[revPBE] RhIrO₄ (Cmmm), (100) surface, 12.8 Å thin film: electron work function = 6.2 eV
[optB86b-vdW] NiSi₂P₃ (Imm2), (010) surface, 11.1 Å thin film: electron work function = 5.7 eV
[r²SCAN+rVV10] Cu, (001) surface, 14.3 Å thin film: electron work function = 4.6 eV; vs measured: work function = 4.59 eV (fcc, single crystal, (001) face)
[GGA-PBE] ScP, (001) slab, around 11 Å in thickness: electron work function = 4.3 eV